Simulation summary

With SevenNet-0 (machine-learned potential), we obtain for trigonal BaGa₃Sn₂ (P3̄m1, No. 164) a bulk modulus B0 of 32 GPa.